Calculated properties

r2SCAN meta-GGA predicts that the (20$\bar{1}$) surface of monoclinic Ag$_{2}$HgGeTe$_{3}$S in Cm has a surface energy of 0.28 J/m2.
r2SCAN+rVV10 gives alpha-MgCl$_{2}$ in R$\bar{3}$m a net magnetic moment of 0.00 μB/atom.